Simulation summary

| Crystal | System | Method | Remark | Lowest harmonic frequency in the band [cm⁻¹] | Upper end of the band's harmonic frequency range [cm⁻¹] | Harmonic vibrational frequency for an electric field normal to the surface [cm⁻¹] | Harmonic wavenumber for an electric field parallel to the surface [cm⁻¹] |
|---|---|---|---|---|---|---|---|
| Q³ α-cristobalite SiO<sub>2</sub>(101) surface (4.9 SiOH nm⁻²) | band of the Si-O stretch of OH bonded to Hf and Si (mixed with the torsion of OH bonded to Si; 2 modes per cell) at the reacting site before the step Hf-O-H* + Hf(NMe2)4 → Hf-O-Hf(NMe2)3* + HNMe2 (earlier: HfCl4 binds at O-H and loses Cl as HCl, then H2O replaces the grafted group's Cl with OH, releasing HCl (three times)), in-plane cell area of 1.6 nm² | r2SCAN+rVV10 | such values missed their lab check in r2SCAN+rVV10 | 839 | 857 | 856 | 842 |